First-principles data

Task: estimate the PET-OMAD-S (machine-learned potential) result for YRuIr (No. 74) (-3% biaxial strain in the (001) plane) (remark: without LO-TO splitting).
Answer: top optical phonon 262 cm⁻¹